Simulation summary

r2SCAN+U and HSE06 run on La₂CrSbO₇ [No. 74] finished: low-frequency dielectric constant = 17.0
DFT-r2SCAN run on BaZrTeO₆ [No. 163] finished: low-frequency dielectric constant = 11.5